Calculated properties

crystal, space group, system, theory, surface energy [J/m2]
ordered Na0.8Li0.2I, Immm, "(0 1 0)-oriented surface, 12.7 Å slab", HSE06 hybrid DFT, 0.08
CoSn4, I4_1/acd, "(1 1 0)-oriented surface, 6.5 Å slab", DFT (PBEsol), 0.80